Calculated properties

HSE06 hybrid DFT predicts that Ba on Hf's site in monoclinic HfO2 (P21/c) (net spin 1 μB at charge -1 and 0 μB at charge -2) (remark: one charge is never the lowest (negative U); the host also self-traps holes; from an extrapolated curve; such barriers missed their lab check, and real ones can be far lower) has a ΔEb for hole capture, q = -2 (classical, from potential energy curves along the configuration coordinate) of 0.05 eV.